a free-standing (100) film of 3 cation layers cut from polar orthorhombic (Pca21) HfO2 (polar axis c, bare) was studied in HSE06 on r²SCAN+rVV10 geometries (remark: this method missed its lab check; it may have no barrier to the lower form; only metastable; the k-mesh can miss a band edge), where its E_vac − E_VBM(bulk) averaged over both surfaces equals 8.34 eV.
Within HSE06 on r²SCAN+rVV10 geometries, an isolated slab with 8 metal-atom layers built from bulk P21/c Hf0.5Zr0.5O2 in the (-101) orientation (alternating Hf/Zr atomic layers, clean surfaces) (remark: this method missed its lab check; the k-mesh can miss a band edge) is found to have an E_vac − E_VBM(bulk) averaged over both surfaces of 7.37 eV.
a free-standing (001) film of 2 cation layers cut from tetragonal (P42/nmc) ZrO2 (indexed on a 3.6 × 3.6 × 5.2 Å cell, in-plane lattice relaxed, with areas as cut, bare) was studied in HSE06 on r²SCAN+rVV10 geometries (remark: this method missed its lab check; the k-mesh can miss a band edge), where its E_vac − E_VBM(bulk) averaged over both surfaces equals 8.66 eV.